- Si2 W1 [I4/mmm], In-for-W substitution: optB86b-vdW on r²SCAN geometries (remark: not checked against measurements; may not be converged with the cell's size) In impurity formation energy, referenced to bulk In and bulk W 5.14 eV
- NiF2 adsorbate on a Ni/Si-terminated NiSi(010) slab (bulk axes b < a < c): rev-vdW-DF2 (remark: this method missed its lab check on binding energies; some starts fell apart, so it may be short-lived) Gibbs free energy change on adsorption (harmonic) at 200 °C and 10 Pa -2.01 eV, Gibbs free energy change on adsorption (harmonic) at 300 °C and 10 Pa -1.75 eV, Gibbs free energy change on adsorption (harmonic) at 400 °C and 10 Pa -1.50 eV
- organosilicate glass (SiCOH) with CH3/Si = 2/3 (Si27C18O45H54 model), reaction Si-CH3 + HCl → Si-Cl + CH4 of one molecule with one Si-CH3 bond, at one 1.84 Å bond picked as typical, with the attacked Si bonded to 3 O and 1 C, and the leaving C to 3 H and 1 Si at angles of 111°, 111° and 111° to the bond: r²SCAN+rVV10 (remark: not checked against measurements; the glass is a bond-switching model) energy of the unreacted molecule adjacent to the bond vs. the isolated molecule and guest-free glass -0.26 eV
- gaseous Ti(OMe)3, name: trimethoxotitanium: ωB97M-V//ωB97X-D3(BJ) cation energy change on optimisation from the neutral molecule's geometry -0.34 eV
- Ru [P6_3/mmc], molybdenum as a solute on the (0001) face, unreconstructed, with the A step (close-packed, with a square microfacet), on the vicinal (01-19) surface with terraces 10.5 Å wide on average, between A and B steps in turn, one Mo per 8.1 Å of step, with Mo as an adatom on the terrace, in an fcc hollow: PBEsol magnetic moment on the Mo atom 0.0 Bohr magnetons
- *SiBr2CH3 → *SiBrCH3 + *Br over W(110): harmonic transition-state theory on rev-vdW-DF2 (remark: this method missed its lab check on barriers; further bonds break past the saddle) log₁₀ of the forward rate constant kf (s⁻¹) at 200 °C -5.4, log₁₀ of the forward rate constant kf (s⁻¹) at 300 °C -2.1, log₁₀ of the forward rate constant kf (s⁻¹) at 400 °C 0.3
- reaction IrO2I2(g) + e⁻ → IrOI2(g) + O⁻(g): ωB97M-V//ωB97X-D3(BJ) (remark: not checked against measurements) 0 K thermochemical threshold energy 1.76 eV
- InGaZnO4 (amorphous, low density, 4.75 g/cm³), Zn atom (bonded to 3 O at 1.84 to 2.00 Å), defect-free, quenched sample 7: LAK on r²SCAN geometries (remark: such values missed their lab check; a learned potential made the glass) zinc-67 quadrupolar coupling C_Q 50.9 MHz